DFT results

In2Nb3F9 (C2/m)
functional: r²SCAN shifted to the HSE06 gap
static refractive index n(0): 2.27
optical permittivity ε_opt: 5.15
n(589 nm): 5.20
Δn(λ → ∞): 0.089
birefringence at 589 nm: 0.990
E_onset (direct absorption, α = 1/μm): 2.06 eV

C12H16I3KMnO15 (P1)
functional: r²SCAN+U+rVV10 shifted to the HSE06 gap
static refractive index n(0): 1.81
optical permittivity ε_opt: 3.28
n(589 nm): 1.90
Δn(λ → ∞): 0.420
birefringence at 589 nm: 0.589
E_onset (direct absorption, α = 1/μm): 3.10 eV

BaCo2(PO4)2 (R-3)
functional: r²SCAN+U shifted to the HSE06 gap
static refractive index n(0): 1.75
optical permittivity ε_opt: 3.06
n(589 nm): 1.77
Δn(λ → ∞): 0.010
birefringence at 589 nm: 0.010
Abbe coefficient: 54

C7H6O2S5 (P21)
functional: r²SCAN+rVV10 shifted to the HSE06 gap
static refractive index n(0): 2.03
optical permittivity ε_opt: 4.11
n(589 nm): 2.15
Δn(λ → ∞): 0.096
birefringence at 589 nm: 0.144
Abbe coefficient: 7.4